{"formula": "amorphous InZnO_x (In/Zn = 1/5)", "case": "Zn atom (bonded to 4 O; 3.78 Å from the defect) at interstitial H (charge -1; as a hydroxyl; nearest metals Zn at 2.4 Å, Zn at 2.4 Å, In at 2.6 Å, Zn at 2.7 Å and In at 2.9 Å)", "xc": "LAK on r2SCAN geometries", "remark": "such values missed their lab check; a learned potential made the glass; it may ionize in a larger cell; metals trap two of the electrons, and in HSE06 such forms are almost never as stable as charge +1", "zinc-67 quadrupolar coupling C_Q [MHz]": 12.6}